{"formula": "ZrCuSiAs-type LaMnAsO", "sg": "P4/nmm", "case": "interstitial Cu", "xc": "r2SCAN meta-GGA", "binding energy of an extra copper atom to the host lattice [eV]": -2.57, "volume change on inserting one Cu atom [Å³]": 15.5, "change in total cell magnetisation on addition of one copper atom [μB]": 0.00}
{"formula": "NiAs-type TiSb", "sg": "P63/mmc", "case": "(10-10) surface", "xc": "r2SCAN meta-GGA", "E_ads(H) from r2SCAN [eV]": -0.77, "E_ads(S) from r2SCAN [eV]": -2.43, "E_ads(H) − E_ads(S) (r2SCAN) [eV]": 1.66}
{"formula": "B8GeRh18Zn10", "sg": "P4/mbm", "xc": "r2SCAN meta-GGA", "atomic volume [Å^3/atom]": 12}
{"formula": "Sc8As4Se3", "sg": "C2/m", "xc": "DFT (PBEsol)", "net magnetic moment μ [μB/atom]": 0.0}
{"formula": "lammerite (As2Cu3O8)", "sg": "P21/c", "xc": "r2SCAN meta-GGA", "net magnetic moment μ [μB/atom]": 0.0}
{"formula": "Laves phase Cu3Mg2Si", "case": "(10-12) surface plane", "xc": "r2SCAN meta-GGA", "surface energy σ [J m⁻²]": 1.3}
{"formula": "L12 Al3Zr", "lab value": "Al3Zr (I4/mmm): density 4.098 g/cm³ (X-ray density)", "xc": "r2SCAN meta-GGA", "D_calc [g/cc]": 4.20, "energy relative to competing phases [meV/atom]": 24, "cohesive energy per atom [eV atom⁻¹]": 4.62, "electronic density of states at the Fermi level N(EF) [per eV per atom]": 0.42}
{"formula": "MnNi4", "sg": "I4/m", "xc": "r2SCAN meta-GGA", "atomic volume [Å^3/atom]": 11}